Computed values

1. Cl-terminated Si0.5Ge0.5(001)-(2×1), pseudomorphically strained to Si (−2.0%), reaction GeH4(g) + Cl* → H* + GeH3Cl(g) (exchange with a surface group; the two bonds swap partners) at a surface Si atom, 2.36 nm² cell: ωB97M-V//r²SCAN+rVV10 with a CCSD(T) cluster correction (remark: not checked against measurements; one random arrangement of the alloy) adsorption energy before reaction (negative if bound) -0.14 eV, reaction energy (from the separated reactants to the separated products) 0.24 eV, reaction energy (from the separated reactants to the adsorbed products, before desorption) 0.05 eV, desorption energy of the gaseous product 0.19 eV
2. (0001)-oriented α-Al2O3 with a hydroxylated surface, 15.3 bridge-bonded OH per nm², reaction O-H* + AlEt3 → O-AlEt2* + C2H6 (first ligand exchange), 1.37 nm² cell: RPBE//r²SCAN+rVV10 (remark: not checked against measurements) adsorption energy before reaction (negative if bound) 0.02 eV, reaction energy (from the separated reactants to the separated products) -1.35 eV, reaction energy (from the separated reactants to the separated products, at the best site found) -1.68 eV, reaction energy (from the separated reactants to the adsorbed products, before desorption) -1.11 eV, desorption energy of the gaseous product -0.25 eV
3. hydroxylated (101) surface of α-cristobalite SiO2, 4.9 OH nm⁻², all single silanols, reaction O-Hf(MeCp)2(OMe)* + H2S → O-Hf(MeCp)2(SH)* + MeOH (co-reactant's ligand exchange; following O-H* + Hf(MeCp)2Me(OMe) → O-Hf(MeCp)2(OMe)* + CH4; the grafted Hf is bonded to one O of the surface), 1.63 nm² cell: RPBE//r²SCAN+rVV10 (remark: not checked against measurements) adsorption energy before reaction (negative if bound) 0.04 eV, reaction energy (from the separated reactants to the separated products) -0.06 eV, reaction energy (from the separated reactants to the separated products, at the best site found) -0.06 eV, reaction energy (from the separated reactants to the adsorbed products, before desorption) -0.15 eV, desorption energy of the gaseous product 0.08 eV
4. Co(0001) clean surface, reaction MoO2Cl2 → MoO2Cl* + Cl* (dissociative adsorption), 0.84 nm² cell: r²SCAN+rVV10 (remark: not checked against measurements) adsorption energy before reaction (negative if bound) -2.65 eV, reaction energy (from the separated reactants to the product) -2.62 eV, reaction energy (from the separated reactants to the product, at the best site found) -3.23 eV
5. β-Si3N4(0001) terminated with 6.0 NH2 and 6.0 NH groups per nm², reaction N-AlMe2* + NH3 → N-AlMe(NH2)* + CH4 (co-reactant's ligand exchange; following N-H* + AlMe3 → N-AlMe2* + CH4; the grafted Al is bonded to one N and two NH2 of the surface), 1.50 nm² cell: rev-vdW-DF2//r²SCAN+rVV10 (remark: not checked against measurements) adsorption energy before reaction (negative if bound) -0.37 eV, reaction energy (from the separated reactants to the separated products) -0.86 eV, reaction energy (from the separated reactants to the separated products, at the best site found) -1.23 eV, reaction energy (from the separated reactants to the adsorbed products, before desorption) -1.00 eV, desorption energy of the gaseous product 0.13 eV
6. H-passivated Si(110), reaction Si2H6(g) + H* → SiH3* + SiH4(g) (exchange with a surface group; the molecule's Si atom gives one of its own H atoms to the leaving group, and takes the surface's) at a surface Si atom, 1.25 nm² cell: rev-vdW-DF2//r²SCAN+rVV10 (remark: not checked against measurements) adsorption energy before reaction (negative if bound) -0.24 eV, reaction energy (from the separated reactants to the separated products) -0.22 eV, reaction energy (from the separated reactants to the adsorbed products, before desorption) -0.38 eV, desorption energy of the gaseous product 0.17 eV
7. stepped 4H-SiC(000-1) surface with bilayer steps, H-terminated except at the reaction site, reaction CH3Cl(g) → CH3* + Cl* (dissociative adsorption; CH3 goes to the C atom and Cl to the Si atom) at an atom of a step's edge and a top atom bonded to it (bare Si and bare C), 2.62 nm² cell: HSE06-D3(BJ)//r²SCAN+rVV10 (remark: not checked against measurements) adsorption energy before reaction (negative if bound) -0.66 eV, reaction energy (from the separated reactants to the product) -4.20 eV
8. InGaZnO4 (amorphous, bare surface), reaction AlCl3 → AlCl2* + Cl* (dissociative adsorption), 1.16 nm² cell: HSE06-D3(BJ)//r²SCAN+rVV10 (remark: not checked against measurements; one patch of a glass that a learned potential made) adsorption energy before reaction (negative if bound) -3.96 eV, reaction energy (from the separated reactants to the product) -4.22 eV
9. hydroxylated monoclinic HfO2(-111), with 2.3 terminal OH and 2.3 bridging OH per nm², reaction O-H* + HfBr4 → O-HfBr3* + HBr (first ligand exchange), 1.31 nm² cell: r²SCAN+rVV10 (remark: not checked against measurements) adsorption energy before reaction (negative if bound) -2.83 eV
10. HfF4(100) surface, ligand transfer F* + BBr3 → Br* + BFBr2, which hands Br to a top Hf atom (originally bonded to 6 F), 1.52 nm² cell: RPBE//r²SCAN+rVV10 (remark: not checked against measurements) adsorption energy before reaction (negative if bound) 0.81 eV, reaction energy (from the separated reactants to the separated products) -0.21 eV, reaction energy (from the separated reactants to the adsorbed products, before desorption) 0.68 eV, desorption energy of the gaseous product -0.89 eV
11. adsorbate-free Si0.75Ge0.25(001)-(2×1) with its in-plane lattice constrained to that of Si (−1.0%), reaction GeH4(g) → GeH3* + H* (dissociative adsorption; GeH3 goes to the Ge atom and H to the Si atom) at the two atoms of one dimer (bare Si and bare Ge), 2.36 nm² cell: HSE06-D3(BJ)//r²SCAN+rVV10 (remark: not checked against measurements; one random arrangement of the alloy) adsorption energy before reaction (negative if bound) -0.60 eV, reaction energy (from the separated reactants to the product, at the best site found) -2.11 eV
12. clean Si(001)-2×1 with one P atom at the nearest top-layer site of the same type, not bonded to the site, reaction BH3(g) → BH2* + H* (dissociative adsorption) at the two atoms of one dimer (bare Si and bare Si), 2.36 nm² cell: HSE06-D3(BJ)//r²SCAN+rVV10 (remark: not checked against measurements) adsorption energy before reaction (negative if bound) -2.18 eV, reaction energy (from the separated reactants to the product) -2.15 eV
13. H-Ge(110) surface with each top Ge atom singly terminated, etch step (*Ge)(*GeH)2GeF + HCl(g) → (*Ge)(*GeH)GeClF + *GeH2 (HCl breaking the Ge-Ge chain bond), 1.36 nm² cell: HSE06-D3(BJ)//r²SCAN+rVV10 (remark: not checked against measurements) adsorption energy before reaction (negative if bound) -0.34 eV, reaction energy (from the separated reactants to the product) 0.35 eV
14. bare GaN(0001)-2×2 surface with Ga adatoms, reaction N2H4(g) → NH2* + NH2* (dissociative adsorption; NH2 goes to the Ga rest atom and NH2 to the Ga adatom) at an adatom and the nearest rest atom (bare Ga and bare Ga), 1.05 nm² cell: RPBE//r²SCAN+rVV10 (remark: not checked against measurements) adsorption energy before reaction (negative if bound) -0.91 eV, reaction energy (from the separated reactants to the product) -2.99 eV
15. α-AlF3(01-12) at the hexacoordinated surface site, ligand transfer F* + GeCl4 → Cl* + GeFCl3, which hands Cl to a top Al atom (originally bonded to 6 F), 1.92 nm² cell: rev-vdW-DF2//r²SCAN+rVV10 (remark: not checked against measurements) adsorption energy before reaction (negative if bound) -0.54 eV, reaction energy (from the separated reactants to the separated products) 0.46 eV, reaction energy (from the separated reactants to the adsorbed products, before desorption) -0.66 eV, desorption energy of the gaseous product 1.12 eV
16. H-covered diamond(001)-2×1, reaction CH3(g) + H* → CH4(g) (abstraction by a radical) at a surface C atom, 1.01 nm² cell: RPBE//r²SCAN+rVV10 (remark: not checked against measurements) adsorption energy before reaction (negative if bound) 0.05 eV, reaction energy (from the separated reactants to the separated products) -0.22 eV, reaction energy (from the separated reactants to the adsorbed products, before desorption) -0.17 eV, desorption energy of the gaseous product -0.05 eV
17. pristine tetragonal SrTiO3(001) with TiO2 termination, etch step CF3I(g) → CF3 (on 1 O and 1 Ti) + I (on 1 Ti) (CF3I breaking its C-I bond), 1.21 nm² cell: HSE06-D3(BJ)//r²SCAN+rVV10 (remark: not checked against measurements) adsorption energy before reaction (negative if bound) -0.65 eV, reaction energy (from the separated reactants to the product) -2.81 eV